Calculated properties

Th2Pt2Sn (space group No. 65)
functional: DFT-r2SCAN
net moment: 0.00 μB per atom

SrNiRuAs2 (space group P4/nmm)
functional: DFT-r2SCAN
net moment: 0.00 μB per atom

skutterudite YOs4P12
functional: r2SCAN+rVV10
net moment: 0.00 μB per atom

BaCoH7 (space group No. 44)
functional: DFT-r2SCAN
net moment: 0.00 μB per atom

Bi2S11 (space group No. 2)
functional: DFT-r2SCAN
net moment: 0.00 μB per atom

LiHf2N (space group No. 194)
functional: DFT-r2SCAN
net moment: 0.00 μB per atom

Rb4Cu2Cd5S8 (space group No. 111)
functional: DFT-r2SCAN
net moment: 0.00 μB per atom

K4Cu4Sn5Sb7 (space group No. 160)
functional: DFT-r2SCAN
net moment: 0.00 μB per atom

ZrCuSiP (space group No. 129)
functional: r2SCAN+rVV10
net moment: 0.00 μB per atom

NaB3O5 (space group No. 20)
functional: r2SCAN+rVV10
net moment: 0.00 μB per atom

LaPtTe (space group No. 62)
functional: r2SCAN+rVV10
net moment: 0.00 μB per atom

LaBr2 (space group P63/mmc)
functional: DFT-PBE
net moment: 0.33 μB per atom

LuO (space group No. 225)
functional: DFT-HSE06
net moment: 0.00 μB per atom

Na2Pt2SnSi (space group No. 4)
functional: DFT-r2SCAN
net moment: 0.00 μB per atom

Tl2BaCa(PO4)2 (space group P-3m1)
functional: DFT-HSE06
net moment: 0.00 μB per atom

YScS3 (space group Pnma)
functional: r2SCAN+rVV10
net moment: 0.00 μB per atom

KPrS2 (space group No. 166)
functional: DFT-r2SCAN
remark: 4f moments left out
net moment: 0.00 μB per atom

K2FeTcS4 (space group P4222)
functional: r2SCAN+rVV10
remark: the magnetic order is undecided
net moment: 0.12 μB per atom

KCu3O2 (space group No. 164)
functional: DFT-HSE06
net moment: 0.00 μB per atom

LiRhTiO4 (space group No. 74)
functional: DFT-r2SCAN
net moment: 0.00 μB per atom

PrMnCo4 (space group No. 216)
functional: DFT-r2SCAN
remark: 4f moments left out
net moment: 1.69 μB per atom

YMgFeCo (space group No. 51)
functional: DFT-r2SCAN
net moment: 0.00 μB per atom

Mn2F7 (space group No. 11)
functional: r2SCAN+rVV10
net moment: 0.00 μB per atom

Cs2Ti2O5 (space group Fdd2)
functional: r2SCAN+U
net moment: 0.00 μB per atom